DFT results

| compound | method | remark | thermochemical threshold E_th(0 K) [eV] |
|---|---|---|---|
| gas-phase dissociative ionization e⁻ + SiF2(NHMe) → SiF2 + NHMe⁺ (rearranged) + 2 e⁻ | r2SCAN-D4//ωB97X-D3(BJ) | not checked against measurements | 8.62 |